DFT results

We ran PW91 on the (110) surface of ZnTe (space group F-43m) (10.7 Å film) (remark: doubtful: it includes the strain energy of another functional's geometry) and found that its specific surface energy is 0.25 J/m^2. In the lab, the (110) surface of ZnTe (F-43m) shows a surface energy of 0.56 J/m² ((110) face, fracture energy, fracture experiments).

When the (010) surface of Nb2Se3 (space group P21/m) (5.2 Å film) is calculated with DFT-LDA, the electron affinity (EA) is 4.73 eV.